Crystal	Symmetry	Theory	Result
GaIn2Sb3	Imm2	PBE+D3	enthalpy of formation -0.15 eV/atom
α-Bi2O5Se	-	HSE06@PBE	theoretical widest band gap in the vicinity of the Fermi level 3.903 eV; theoretical occupied-unoccupied gap 3.903 eV